Simulation summary

When RhAsO4 (Cmmm) is calculated with r²SCAN, the real permittivity ε′ at 633 nm is 8.1 and the imaginary part of the dielectric constant at a wavelength of 633 nm is 0.70.